DFT results

[HSE06@PBE] InGaAl₂O₆ (Cm, No. 8), -3% (010) biaxial strain: calculated band gap Eg = 4.63 eV
[MS2] rhombohedral indium(II) selenide: calculated band gap Eg = 0.64 eV [experiment: band gap 1.29 eV (γ)]